DFT results

| Compound | Symmetry | Theory | Remark | Result |
|---|---|---|---|---|
| BaSr2Pd | Pnna | r2SCAN | - | Fermi-level density of states 0.44 per eV per atom |
| Ho2Ni2Pb | Cmmm | r2SCAN | metallic, and in good metals electrons carry most of the heat | electronic thermal conductivity LσT at room temperature (Wiedemann–Franz) 31 W/m·K; K/μ 2.79; speed of sound (longitudinal) 3.41 km/s; transverse elastic wave velocity vt 1.68 km/s; average sound speed v_avg 1.89 km/s; Debye temperature 206 K; minimum lattice thermal conductivity 0.51 W/m·K |
| Ti5Ru | P63/mmc | r2SCAN | - | theoretical band-gap energy 0.00 eV |
| Au3Ga2Al | Pmmn, no. 59 | r2SCAN | - | average Bader charge of Au -1.04 e; average Bader charge of Ga 0.63 e; average Bader charge of Al 1.87 e |
| CaLa6In5 | Immm, no. 71 | r2SCAN | - | Ca 3d projected DOS at the Fermi level (states/eV per Ca atom) 0.23; La 5d projected DOS at the Fermi level (states/eV per La atom) 0.96; La 4f projected DOS at the Fermi level (states/eV per La atom) 0.092; In 5s projected DOS at the Fermi level (states/eV per In atom) 0.039; In 5p projected DOS at the Fermi level (states/eV per In atom) 0.39 |
| Sr4Pt3Ga | Pmm2 | r2SCAN | - | single-crystal elastic constant C11 67.0 GPa; single-crystal elastic constant C12 33.5 GPa; single-crystal elastic constant C13 33.4 GPa; single-crystal elastic constant C22 80.0 GPa; single-crystal elastic constant C23 36.2 GPa; single-crystal elastic constant C33 68.0 GPa |
| KZnUN3 | P21/m, no. 11 | r2SCAN shifted to the HSE06 gap | - | refractive index for 589 nm light polarised at an angle of 27° to the a-axis 2.11; refractive index along the b axis at 589 nm 2.82; refractive index at 46° from [001] at a wavelength of 589 nm 2.82 |
| La6Cu2C | P21/c, no. 14 | r2SCAN | - | resistivity × MFP, worst axis 41.6 ×10⁻¹⁶ Ω m² |